Simulation summary

formula	symmetry	case	theory	density of states within about 0.4 eV of the Fermi energy [states/eV per atom]
monoclinic ordered Ta0.6Nb0.4C	C2/m, #12	hafnium incorporated on the tantalum sublattice (site 2 of 2), 16.7% Hf-doped	LDA	0.335